DFT results

compound	space group	case	method	remark	conduction band minimum below the vacuum level [eV]	experimental value
θ-Al2O3	C2/m	(100) surface, 11.6 Å film	HSE06	-	2.24	Al2O3 (amorphous): electron affinity 3 eV
arsenic(III) selenide	-	nanosheet	PBE	-	3.77	-
ordered Sn0.5Ge0.5Se0.5Te0.5	Pmc2_1	nanosheet, 1L nanosheet	rev-vdW-DF2	doubtful	3.53	-
zincblende aluminum arsenide	F-43m	(110) face, 18.2 Å slab	PBE	-	4.34	AlAs (F-43m): electron affinity 3.5 eV (approximate value)
scacchite (manganese dichloride)	R-3m	nanosheet, 3-layer-thick film	HSE06	not the ground state	3.20	-
ordered Ga0.6Al0.4P0.4As0.6	R3m	(11-20) face, 8.0 Å slab	SCAN	-	4.09	-
ordered SnS0.5Te0.5	Cm	(010) face, 4.3 Å slab	HSE06	-	3.48	-
ordered Mg0.2Cd0.8Se	I-4m2	(100) face, 8.6 Å slab	PBEsol	-	4.27	-
ZnSn2O5	Cmcm	(001) face, 15.6 Å slab	PBE	-	5.78	-
GaAl2P3	P3m1	(11-20) face, 3.9 Å slab	PBEsol	-	3.86	-
Janus SnSSe	P3m1	sheet, 2 layers	HSE06@PBE	doubtful	5.38	-
low cristobalite (silicon dioxide)	-	(001) face, 10.6 Å slab	PBE	-	4.51	SiO2 (amorphous): electron affinity 0.9 eV (298 K)
Na2HgO2	I4/mmm	(110) surface, 7.4 Å film	vdW-DF-cx	-	2.58	-
ordered HgS0.2Se0.8	R3m	(11-20) face, 4.3 Å slab	LDA	-	4.44	-
ordered InSb3Se3Te2.5S0.5	-	nanosheet	HSEsol	-	4.78	-
2H-silicon carbide	P6_3mc	(10-10) face, hydrogen-terminated film, 10.7 Å thick	PBE+D3(BJ)	-	2.19	-
hafnium dioxide	-	nanosheet	PBE	-	3.06	-
wurtzite zinc(II) sulfide	P6_3mc	(10-10) face, 16.4 Å slab	PBE	-	3.67	ZnS (phase not stated): electron affinity 3.8 eV
MoSSe	Pnma	nanosheet, 3-layer-thick film	rVV10	-	4.31	-
BiSbSeTe2	C2/m	nanosheet, 2-layer-thick film	PBE+D3(BJ)	-	4.47	-
hexagonal lanthanum(III) oxide	-	(0001) face, 12.4 Å slab	LDA	-	2.01	La2O3 (P-3m1): electron affinity 1.9 eV
NbNO	I4_1md	(110) face, 5.6 Å slab	HSE06@PBE	-	3.84	-
3R-gallium(II) selenide	-	nanosheet, 2-layer-thick film	PBEsol+D3(BJ)	-	3.86	GaSe (phase not stated): electron affinity 3.35 eV
KNaTe	Pnma	(001) face, 9.2 Å slab	PBEsol	-	1.64	-
In3PAsSb	Imm2	(100) face, 4.4 Å slab	PBE	-	3.74	-
ordered Sc0.5In0.5N	R-3m	(11-20) face, 6.6 Å slab	PBE	-	3.99	-
Cs2SnI6	Fm-3m	(111) surface, 20.0 Å film	r2SCAN	-	5.28	-
ordered In0.5Ga0.5Se	Cm	nanosheet, 1L nanosheet	LDA	doubtful	4.62	-
ordered Ga0.2Al0.8As	Imm2	(100) face, 6.1 Å slab	RPBE	-	4.76	-
lithium gallium sulfide	-	(11-20)-cut slab, thickness: approx. 8 Å, indexing: ordered cell, substitution: Se for outermost S	PBE+D3(BJ)	-	3.99	-
CdMnCl4	-	nanosheet	PBEsol	-	4.40	-
ordered Sn0.5Ge0.5O2	Pmn2_1	(100) face, 9.3 Å slab	PBE	-	6.32	-